First-principles data

Crystal	Space group	Case	Method	Remark	Result
TaGe	P2₁3, cubic	Sn_Ge, 1 out of 16	hybrid DFT (HSE06)	-	density of states within about 0.4 eV of the Fermi energy 0.266 states/eV per atom
SnZnAsSb	I2₁2₁2₁, orthorhombic	Cd_Zn, 1 out of 10	hybrid DFT (HSE06)	doubtful: the cell isn't fully relaxed	theoretical widest gap in the density of states around EF 0.317 eV; theoretical HOMO-LUMO gap 0.317 eV
monazite-type CaSO₄	-	Oᵢ⁰, 24-atom host supercell, chemical potentials taken from the elemental phases	DFT-PBEsol	-	defect formation enthalpy ΔHf 2.53 eV
InBiO₃	R3c, rhombohedral	(11-20)-oriented surface, film thickness 8.8 Å	r2SCAN+D3(BJ)	-	γ_surf 1.26 J/m2
RuIrCa	Imma, orthorhombic	-	DFT-PBEsol	-	Debye temperature from elastic wave velocities 275.2 K
CuAuLaCa	F-43m, cubic	-	r2SCAN+SOC	-	density of states within about 0.4 eV of the Fermi energy 0.640 states/eV per atom
CuAgPS₄	I-4, tetragonal	S_Ag⁰, 35-atom simulation cell	DFT-PBEsol	-	density of states within about 0.4 eV of the Fermi energy 0.503 states/eV per atom
PdPtGe	P3m1	(11-20) surface, 8.1 Å film	hybrid DFT (HSE06)	doubtful: it includes the strain energy of another functional's geometry	γ_surf 1.44 J/m2